Computed values

Q: What does PBEsol give for PbFCl-type SrFCl?
A: The lattice parameter along the a axis is 4.092 angstrom, the length of lattice vector c is 6.916 angstrom, the mass per unit volume is 4.075 g/cm^3, the average nearest-neighbour interatomic distance is 2.669 angstrom, the minimum first-shell distance around Cl is 3.054 angstrom and the longest Cl bond length in the first coordination shell is 3.508 angstrom.
When it is measured, a = 4.11 Å (E0_1 type).

Q: What does PET-OMat-S (machine-learned potential) give for CdMgS2 [P3m1]?
A: The cell volume per atom is 24.6 Å^3/atom.

Q: What does HSE06@PBE give for Cd4Te3Se [P-43m] (applied [001]–[110] shear of +1.8%)?
A: The computed minimum vertical band gap is 1.278 eV.

Task: estimate the GFN1-xTB (tight binding) result for Ni2CoSi6 [Immm] ((001) biaxial strain, ε = -0.8%).
Answer: E_strain 0.683 meV/atom and average in-plane stress (tensile positive) -1.219 GPa